Calculated properties

Within PBEsol on r2SCAN geometries, Si substituted at the Ta position in non-crystalline Cu50Ta50 (average over sites) (remark: the same calculation in r2SCAN missed its lab check; a learned potential made the glass; only 1 site gave a value; sites were chosen for an easy hop of the host's atom) is found to have a vacancy-assisted diffusion activation energy measured from the Ta self-diffusion value (difference of migration barriers, less the binding to the vacancy) of 0.18 eV.

Within RPBE on rescaled r2SCAN geometries, a free-standing (001) slab, 0.78 nm thick, of moly disilicide [#139] (slab of 6 atomic layers cleaved to leave Si 1.29 Å above the underlying Mo plane on each face, upper face carrying an ordered array of 9.7 O adatoms per nm²) (remark: this method missed its lab check on elements' work functions; partly reconstructed from the ideal cut) is found to have an electron work function W, mean of the top and bottom sides of 4.71 eV.

A H interstitial in beta-trisilicon tetranitride (q = -1) was studied in r2SCAN, where its H–Si distance to the 2 nearest Si neighbors equals 1.59 Å, its longitudinal force constant ΦL(H–Si) for the 2 Si atoms nearest to H equals 4.7 eV/Å², its H–N distance to the 2 nearest N neighbors equals 2.10 Å, its longitudinal force constant ΦL(H–N) for the 2 N atoms nearest to H equals 4.5 eV/Å², its interatomic distance r(H–N) to the 3rd closest N atom equals 2.10 Å and its k_stretch(H–N) for the 3rd nearest N equals 5.1 eV/Å².

Within scalar-relativistic ωB97M-V, an isolated pair of neutral Mg and Ba atoms (lowest electronic state found, spin-unrestricted) (remark: unlike r2SCAN's) is found to have a net number of unpaired spins at a separation of 0.8 Å of 2, a net number of unpaired spins at a separation of 0.9 Å of 2, a net number of unpaired spins at a separation of 1 Å of 2, a net number of unpaired spins at a separation of 3 Å of 0.00 and a net number of unpaired spins at a separation of 3.25 Å of 0.00.

Within PBE0-D3(BJ)//ωB97X-D3(BJ), the gas-phase dissociation SiF3(SMe) → SiF2(SMe) + F (remark: not checked against measurements) is found to have a BDE(0 K) of 6.58 eV.

Within r2SCAN+rVV10, the reaction Si-O + HF → Si-F + H-O of one molecule with one Si-O bond in amorphous SiO2 (densified) (scission of a representative 1.62 Å bond, with 4 O around the attacked silicon and 2 Si subtending 139° at the leaving oxygen) (remark: this method missed its lab check on reaction energies; the glass is a bond-switching model; the attacked bond doesn't fully break) is found to have a reaction energy ΔE referenced to the isolated molecule and the bare glass, negative if favorable of 0.56 eV.

Pt [Fm-3m] was studied in r2SCAN on rescaled PBEsol geometries (remark: not checked against measurements), where its area-normalized bulk ballistic conductance G_bal/A along [111] at 300 K equals 2.00 ×10¹⁵ S/m².

Within rev-vdW-DF2, a single Mn adatom on graphene (unreacted with the surface) (remark: the same calculation in r2SCAN+rVV10 missed its lab check) is found to have an energy released on adsorbing a free atom from vacuum (positive if exothermic) of 0.20 eV.

Within ωB97M-V/SMD//B3LYP-D4, the aqueous cleavage of the Si-O bond of Si(OH)-O at a corner of the prism Si6O9, on the edge between its two triangles, whose other corners bear H (a cluster model of SiO2) by water (helped by H3PO4) (3 further explicit waters, etchant at 1 mol/L, associative path) (remark: this method missed its lab check) is found to have a ΔE_elec of the reactant complex vs. separated reactants of -45.8 kJ mol⁻¹, an electronic energy of the Si–O bond-forming first transition state with respect to the separated reactants of -15.1 kJ mol⁻¹, an electronic energy of the first intermediate (adduct) relative to the separated reactants of -25.1 kJ mol⁻¹, an Eel(TS2, 2 H transfers) − Eel(separated reactants) of 10.7 kJ mol⁻¹, a ΔE_elec of INT2 (adduct) vs. separated reactants of 7.6 kJ mol⁻¹ and an electronic energy of the third transition state relative to the separated reactants (Si-O breaks and 3 H transfers) of 41.0 kJ/mol.

Within r2SCAN, an O atom (bonded to 4 In at 2.07 to 2.54 Å) in amorphous oxide with a metal composition of In:Ga:Zn = 5:1:6 (quenched structure 1, no defects) (remark: such values missed their lab check; a learned potential made the glass) is found to have a ¹⁷O quadrupolar coupling constant C_Q of 3.68 MHz and a η (EFG) of 0.17.

Within PBEsol ΔSCF on r2SCAN geometries, an O atom (bonded to 2 Ti at 1.88 to 2.13 Å and 2 Zr at 2.31 to 2.68 Å; 1.8 Å into the amorphous ZrO2 from the electrode's outer plane) in a stack of amorphous ZrO2 between TiN(001) electrodes with 5.2 more O per nm² (remark: atoms' shifts narrowly missed their lab check; one small model of the interface; the shift's zero is unsure by a few tenths of an eV) is found to have an O 1s core-electron binding energy shift (ΔCEBE), zeroed at the mean for amorphous ZrO2 lying 3 to 5.5 Å from the metal of -0.59 eV, an O 1s BE shift excluding final-state screening, referenced to the mean line of the amorphous ZrO2 region 3 to 5.5 Å from the metal of 0.16 eV and a screening contribution to the O 1s binding energy shift relative to the average at 3–5.5 Å from the metal in amorphous ZrO2 of -0.75 eV.

Within r2SCAN, B-doped wurtzite Al0.67Sc0.33N with B on 8.33% of cation sites (relaxed lattice parameters and positions (zero stress), one Al28Sc16B4N48 SQS, no configurational averaging) is found to have a low-frequency dielectric constant for E ⊥ c, clamped cell of 10.13 and a static dielectric constant parallel to c at constant strain, ε∥^S of 16.48.

Within ωB97M-V//ωB97X-D3(BJ), the gas-phase dissociative ionization e⁻ + SnMeBr2 → SnMeBr⁺ + Br + 2 e⁻ (remark: not checked against measurements) is found to have a thermodynamic threshold energy at 0 K of 10.37 eV.

perovskite CaHfO3 ((001) film at -3% biaxial strain, space group P21/m) was studied in r2SCAN+rVV10 (remark: not checked against measurements), where its O weight at the valence band maximum (VBM) equals 0.94, its Hf weight at the valence band maximum (VBM) equals 0.05, its relative contribution of Hf orbitals to the CB edge equals 0.83, its relative contribution of Ca orbitals to the CB edge equals 0.09 and its relative contribution of O orbitals to the CB edge equals 0.08.

SiClN(C(CH3)(NCH(CH3)2))(CH(CH3)2)* → SiN(C(CH3)(NCH(CH3)2))(CH(CH3)2)* + Cl* on the Co/Si-terminated CoSi(100) surface was studied in r2SCAN+rVV10//rev-vdW-DF2 (remark: not checked against measurements; the slab's lower magnetic state isn't used), where its reaction energy relative to isolated adsorbed species, without coadsorbate interactions equals 0.12 eV.

Within HSE06, the vacancy–Hf complex (Vac_Zn–Hf_In) in indium gallium zinc oxide [#10] (ordered rows of Ga and Zn, 0 charge state, total spin 1/2, at the In site 6-fold coordinated by O (average 2.19 Å), near-C1 symmetry) (remark: this charge is never the stable one) is found to have a total gallium spin population of -0.01 electrons, a total hafnium spin population of 0.00 electrons, a total indium spin population of 0.00 electrons, a total oxygen spin population of 1.01 electrons and a total zinc spin population of 0.01 electrons.

Within ωB97X-D3(BJ), gaseous RhH(SiH3)Cl3 (remark: a ground state's spin is unsure; a species has a lower, rearranged form) is found to have a dipole moment μ of 6.36 D.

the reaction Ru(EtCp)(dmpd)* → Ru(EtCp)* + dmpd* on Ru(10-15) precovered with 11.8 H per nm² (1.69 nm² cell, dmpd: 2,4-dimethylpentadienyl) was studied in harmonic transition-state theory on RPBE//rev-vdW-DF2 (remark: may be too fast, as any rise to the separated fragments isn't counted; the reactant is unbound in this method, so this means little), where its log10(kf/s⁻¹) at 200 °C equals 8.7, its log10(kf/s⁻¹) at 300 °C equals 9.5 and its log10(kf/s⁻¹) at 400 °C equals 10.0.

Within r2SCAN+rVV10, a short-circuited Mo(110)/Hf0.5Zr0.5O2(001)/Mo(110) capacitor with a polar Pca2_1 film (8 cation planes thick, ordered alloy, bcc Mo strained to fit the film, abrupt single-domain model, polarization counted from cubic fluorite, with W in place of all the outermost cations and 1 O added for each outermost cation at its top interface, at the top electrode) (remark: this method missed its lab check; includes any change in the interface's bonding) is found to have an electron barrier change ΔΦn upon polarization switching (away from the electrode minus toward it) of 0.82 eV, an n-type SBH difference between polarization states (away from minus toward the electrode, scaled to large film thickness) of 0.93 eV and an effective electrode screening length (λ_eff) of 0.075 Å.

Within binary-encounter-Bethe (BEB) theory on Hartree-Fock orbitals with an ωB97M-V threshold, gaseous Ir(acac)(chd) (name: (acetylacetonato)(1,3-cyclohexadiene)iridium) (remark: not checked against measurements; Hartree-Fock's electronic state may differ from DFT's) is found to have a total ionisation cross section σ_ion for 50 eV electrons of 32.2 Å², a total ionisation cross section σ_ion for 70 eV electrons of 34.4 Å², a total ionisation cross section σ_ion for 100 eV electrons of 33.8 Å², a total ionisation cross section σ_ion for 200 eV electrons of 27.3 Å², a total ionisation cross section σ_ion for 500 eV electrons of 16.2 Å² and a total ionisation cross section σ_ion for 1000 eV electrons of 9.88 Å².

Within CCSD(T)//ωB97X-D3(BJ), electron-impact cracking of GeHFCl2 gas to GeHFCl⁺ + Cl + 2e⁻ (remark: not checked against measurements) is found to have a thermodynamic threshold energy at 0 K of 12.56 eV.

B-doped wurtzite GaN with B on 4.17% of cation sites (relaxed lattice parameters and positions (zero stress), one Ga46B2N48 SQS, no configurational averaging) was studied in r2SCAN+rVV10 (remark: not checked against measurements), where its lattice parameter a equals 3.151 Å and its c-axis lattice parameter equals 5.134 Å.

SiCl-covered Si-terminated Mo5Si3(110) (surface cell area 1.01 nm²) was studied in optB88-vdW//rev-vdW-DF2 (remark: not checked against measurements; at best metastable in rev-vdW-DF2), where its average formation energy ΔE_form per adsorbed species at 9.9 adsorbates/nm², with gaseous SiH4, HCl and H2 as references equals -0.95 eV.

An In atom (bonded to 5 O; to 6 O without the defect; 2.46 Å from the defect) at an O vacancy (charge +2; the missing O was bonded to 2 In and 2 Ga; nearest metals In at 2.1 Å, Ga at 2.4 Å, Ga at 2.5 Å, In at 2.5 Å and Ga at 3.6 Å) in amorphous ternary oxide containing indium and gallium in a mole ratio of 1 to 2 was studied in r2SCAN (remark: not checked against measurements; a learned potential made the glass; without the cell's charged background, about 0.2 eV higher per unit of positive charge; with the core hole its sign may differ), where its initial-state indium 1s core-electron binding energy minus its mean value in the film without defects equals -0.35 eV and its initial-state In 1s core-level shift (CLS) from the same atom's binding energy in the pristine structure equals 0.35 eV.

the gas-phase reaction InH2(NEt2) → InH(NEt2) + H was studied in a collision-limit estimate on CCSD(T)//PBE0-D3(BJ) (remark: not checked against measurements), where its log10 of the upper-bound first-order rate constant (s⁻¹) in the high-pressure limit at 200 °C equals -16.5, its log10 of the upper-bound first-order rate constant (s⁻¹) in the high-pressure limit at 300 °C equals -10.7 and its log10 of the upper-bound first-order rate constant (s⁻¹) in the high-pressure limit at 400 °C equals -6.6.

One O atom captured by the Si monovacancy in dipalladium silicide [#189] (the lowest of the inequivalent Si sites, O next to 1 Si, host Si displaced off the lattice sites, including the vacancy's formation, O taken from H2O with release of H2, removed Si referred to the pure element) was studied in r2SCAN+rVV10 on rescaled r2SCAN geometries (remark: not checked against measurements), where its dissolution energy neglecting zero-point vibrations equals 3.71 eV and its energy of dissolution (r2SCAN ZPVE included) equals 3.46 eV.

Within r2SCAN, a near-interface C dangling bond (three C–Si back bonds) in model 3 of polar-face 4H-SiC/SiO2 after H addition (0.9 Å from the SiO2/4H-SiC(000-1) C-face interface (interface 2), on the 4H-SiC side) (remark: one site in one model; a lower structure may be missing; the same calculation in HSE06 missed its lab check) is found to have a binding energy (positive if bound) relative to interstitial H 5.0 Å into the 4H-SiC (Fermi level at the VBM of 4H-SiC) of 2.99 eV, a binding energy (positive if bound) relative to interstitial H 5.0 Å into the 4H-SiC (Fermi level at mid-gap of 4H-SiC) of 4.29 eV and a binding energy (positive if bound) relative to interstitial H 5.0 Å into the 4H-SiC (Fermi level at the CBM of 4H-SiC) of 2.10 eV.

Within r2SCAN, a-In-Zn-O (In:Zn = 2:1) containing an O_i defect (at a site where it rests at charge 0 as a peroxide ion, with O bonded to Zn at 1.96 Å, In at 2.20 Å, In at 2.56 Å, and O bonded to Zn at 2.03 Å, In at 2.23 Å) (remark: a learned potential made the glass; not checked against measurements, and a related check on crystals missed; a single hole may be bound too weakly; one site in one model) is found to have an Ec − ε(0/-) of 0.23 eV, an Ec − ε(-/2-) of 0.31 eV, an ε(0/-) − Ev of 0.48 eV and an ε(-/2-) − Ev of 0.40 eV.

Within r2SCAN with HSE06 band edges, Sb on the Li site in ferroelectric lithium metaniobate [#161] (remark: an unsure finite-size correction; the host's gap is unsure) is found to have an ε(4+/2+) − Ev of 3.43 eV and an Ec − ε(4+/2+) of 1.60 eV.

Within r2SCAN+rVV10, Zn0.67Mg0.33O (wurtzite), Ti content 2.08% of cation sites, compensating cation vacancies 2.08% of cation sites (relaxed lattice parameters and positions (zero stress), one Zn30Mg16TiO48 SQS, no configurational averaging) is found to have a mass density ρ of 4.661 g/cm^3, an effective polar phonon frequency perpendicular to the c axis of 433 cm⁻¹ and an effective frequency of polar phonons polarised along c of 389 cm⁻¹.

A substitutional Se atom in aluminium [#225] was studied in PBEsol + defect scattering theory, where its dρ_0/dc (c → 0) equals 3.05 μΩ cm per at.%.

BH2Cl adsorbed on Mo(321) was studied in rev-vdW-DF2 (remark: some starts fell apart, so it may be short-lived), where its ΔZPE of adsorption equals 0.03 eV, its Bader charge on the adsorbate (net) equals -0.78 e, its adsorption-induced work function shift Δφ for a surface area of 1.11 nm² per adsorbate equals 0.03 eV and its highest unscaled harmonic adsorbate frequency ω_max equals 2056 cm⁻¹.